Calculated properties

orthorhombic YAlC (Cmcm, orthorhombic) | rev-vdW-DF2 | V/N 17.7 A^3/atom
monoclinic YSb3S6 (P2_1/m, monoclinic) | AMSET without the carriers' screening of phonons (r²SCAN's bands fitted to HSE06's, with spin-orbit coupling) | AMSET-calculated electron mobility μ_e at 600 K 9 cm2/V·s | (S²σ)_max (n-type, T = 600 K, AMSET) 3.4 μW/(cm K²) | Seebeck coefficient calculated with AMSET at 600 K and an electron concentration of 10¹⁹ cm⁻³ -352 μV/K | maximum n-type thermoelectric figure of merit at 600 K for an assumed κ_L 0.18 | μ_e (AMSET, 600 K, second-best axis) 9 cm2/V·s | polar optical phonon scattering rate of electrons in the pure crystal at 600 K 300.5 per ps
orthorhombic Cd2BeO3 (Cmc2_1, orthorhombic) | DFT (r2SCAN) | largest principal value of the r2SCAN BTE lattice thermal conductivity tensor at room temperature 6.09 W/(m K)
Fe6Ge5 (C2/m) | phonons alone in PBEsol, with the spins held in order, at 300 K | phonon-limited electron mean free path at room temperature 2.4 nm | resistivity due to electron-phonon scattering at room temperature 173.34 μΩ-cm
AgFeV2O7 (P-1), temperature: 300, mass of: Ag, mass: 23.0 | Boltzmann equation in r²SCAN+U, with Ag's mass set to 23 (remark: without scattering by spins) | r2SCAN+U phonon thermal conductivity in the b direction at room temperature from the Boltzmann transport equation with one element's atomic mass changed 2.14 W/(m K) | r²SCAN+U Boltzmann transport lattice thermal conductivity κ_lat along c at room temperature with one element assigned a different mass 2.05 W/(m K)
monoclinic CuMnCl3 (C2/m, monoclinic) | r²SCAN+U+rVV10 | maximum local magnetic moment 4.48 Bohr magnetons | magnetization 0.00 T | energy change from FM to the most stable non-FM ordering -1 meV per magnetic atom
orthorhombic MgZn2Se3 (Imm2, orthorhombic), temperature: 300, mass of: Zn, mass: 112.4 | Boltzmann equation in r²SCAN+rVV10, with Zn's mass set to 112.4 | share of κ_lat due to interband phonon tunnelling at room temperature (r2SCAN, Boltzmann equation, mass substitution on one element) 0.83 % | four-phonon contribution to the total scattering rate of heat-carrying phonons at room temperature with one element's mass modified (BTE, r2SCAN) 12.1 % | Λ_50 at room temperature (phonon BTE, r2SCAN, mass of one element changed) 187.1 nm | κ_L along a at room temperature (BTE, r2SCAN, one element's mass modified) 10.30 W/(m K) | κ_l,b (300 K, BTE, r2SCAN, mass substitution on one element) 8.43 W/(m K) | lattice thermal conductivity along the c axis at room temperature (BTE, r2SCAN, one element's mass modified) 8.61 W/(m K)
monoclinic Na3InS3 (C2/c, monoclinic) | HSE06 with spin-orbit coupling where it matters, averaged at 300 K, over all directions | average hole effective mass (HSE06) 2.48 mₑ